HfZr<sub>2</sub>NbN (space group P4/mmm)
functional: r²SCAN
calculated band gap in the presence of spin-orbit coupling: 0.00 eV

Y<sub>6</sub>As<sub>3</sub>PSe<sub>2</sub> (space group C2/m)
functional: r²SCAN
average volume per atom: 24.1 Å³/atom

YRh<sub>2</sub>Al<sub>2</sub> (space group P4/nmm)
functional: r²SCAN
Y-4d N(E<sub>F</sub>) per eV per Y atom: 0.67
Rh-4d N(E<sub>F</sub>) per eV per Rh atom: 0.32
Al-3p N(E<sub>F</sub>) per eV per Al atom: 0.43

NiRh<sub>4</sub>Zn<sub>5</sub> (space group P4/mmm)
functional: r²SCAN
average net Bader charge per Ni atom: -0.16 e
average net Bader charge per Rh atom: -0.48 e
average net Bader charge per Zn atom: 0.42 e

CsK<sub>2</sub>TeCl (space group Cmcm)
functional: r²SCAN+rVV10
magnitude of C<sub>Q</sub>(Cl): 2.25 MHz
maximum chlorine nuclear quadrupole resonance (NQR) frequency: 1.15 MHz

Ag<sub>3</sub>OsBr<sub>9</sub> (space group Cc)
functional: r²SCAN+rVV10
distance between the nearest osmium and bromine atoms: 2.41 Å
distance between the nearest silver and bromine atoms: 2.54 Å

Sc<sub>5</sub>In<sub>6</sub> (space group Immm)
functional: r²SCAN
DOS at the Fermi level: 0.61 per eV per atom

Fe<sub>3</sub>RhPt<sub>2</sub> (space group P4/mmm)
functional: r²SCAN
distance between the nearest iron and rhodium atoms: 2.59 Å
distance between the nearest iron and platinum atoms: 2.66 Å

V3Cr2 (space group I4/mmm)
functional: r²SCAN
DOS at the Fermi level: 0.96 per eV per atom

Tl<sub>2</sub>CaCeSe<sub>4</sub> (space group P2/m)
functional: r²SCAN+rVV10
average volume per atom: 29.3 Å³/atom

ordered ScMg<sub>1.5</sub>Zn<sub>1.5</sub> (space group Pm)
functional: r²SCAN
distance between the nearest magnesium and zinc atoms: 2.73 Å
distance between the nearest scandium and zinc atoms: 2.86 Å
Mg–Mg nearest-neighbor distance: 2.89 Å

Fe<sub>7</sub>InN<sub>2</sub> (space group Fm-3m)
functional: r²SCAN
saturation magnetisation μ_0M_s: 1.80 T
P(E<sub>F</sub>): -79 %

C16H20AuN4NaO4S6 (space group P-1)
functional: r²SCAN with spin–orbit coupling
r2SCAN+SOC band gap: 1.54 eV

GdRh3B (space group Pm-3m)
functional: r²SCAN
distance between the nearest rhodium and boron atoms: 2.10 Å
distance between the nearest gadolinium and rhodium atoms: 2.96 Å

KMo<sub>2</sub>O<sub>2</sub>Cl<sub>7</sub> (space group C2/c)
functional: r²SCAN+U+rVV10
shear modulus G: 5.5 GPa
Young modulus: 14.7 GPa
Poisson's coefficient ν: 0.33
density: 2.84 g cm⁻³
bulk modulus under hydrostatic loading: 13.8 GPa
Ranganathan–Ostoja-Starzewski anisotropy index: 1.2

Sr<sub>4</sub>Cu<sub>3</sub>Mn<sub>2</sub>O<sub>4</sub>S<sub>4</sub> (space group Ibam)
functional: r²SCAN
DOS at the Fermi level: 0.047 per eV per atom

Sc<sub>4</sub>AsS<sub>3</sub> (space group Cmmm)
functional: r²SCAN
volume-normalized absorption cross section of a small nanosphere in water (400–700 nm): 24 μm²/μm³
volume-normalized absorption cross section of a small nanosphere in water (700–1350 nm): 20 μm²/μm³

BiGaSe<sub>3</sub> (space group P2<sub>1</sub>/m)
functional: r²SCAN+rVV10 shifted to the HSE06 gap
n(589 nm) nearly ⊥ ab: 3.22
index of refraction for b-polarized light (589 nm): 3.36
n(589 nm) at 4° from the a axis: 3.97

bismuth telluride (space group R3m)
functional: r²SCAN+rVV10
occupied Te 5p band center relative to the valence band maximum: -2.33 eV

Na5TcO4F2 (space group Amm2)
functional: HSE06
calculated minimum vertical gap between the valence and conduction bands: 2.92 eV

NiAgBi2 (space group P-3m1)
functional: r²SCAN
bandwidth of hyperbolic dispersion: 0.00 eV
average interband ε₂ between 800 and 2500 nm: 45

CsZnAuS2 (space group Cmme)
functional: r²SCAN+rVV10
number of 5p electrons per cesium atom in filled states: 6.0
occupied Cs 5p band center relative to the valence band maximum: -8.79 eV
number of 3d electrons per zinc atom in filled states: 10
occupied Zn 3d band center relative to the valence band maximum: -6.72 eV
number of 5d electrons per gold atom in filled states: 9.6
occupied Au 5d band center relative to the valence band maximum: -3.49 eV

LaGaGe<sub>2</sub>O<sub>7</sub> (space group P2<sub>1</sub>/c)
functional: r²SCAN
magnitude of C<sub>Q</sub>(Ga): 18.5 MHz
maximum gallium nuclear quadrupole resonance (NQR) frequency: 10.3 MHz

YCd<sub>3</sub>P<sub>3</sub> (space group P6<sub>3</sub>/mmc)
functional: r²SCAN
effective mass of electrons in the (001) plane: 0.48 m_0
electron effective mass m<sub>e</sub>* along the c direction: 2.9 m_0